Simulation summary

Crystal  Space group  Case  Method  Remark  Formation energy with Fermi level in mid gap [eV]
Cs4Mg3H10  Cmce  Cu on Mg's site, site 4a at 0 0 0, in equilibrium with the phases into which the crystal would decompose  r²SCAN with HSE06 band edges  further charges may be stable  1.76
cubic BAs  F-43m  Ge on B's site, in the growth that favours it most  r²SCAN with HSE06 band edges  further charges may be stable  2.13
orthorhombic silicon(IV) selenide  -  substitutional B on the Si site, in the growth that favours it most  r²SCAN+rVV10 with HSE06 band edges  -  0.62
larnite (C2S)  -  substitutional F on the O site, site 4e at 0.28 0.51 0.06, in the growth that favours it most  r²SCAN with HSE06 band edges  -  0.41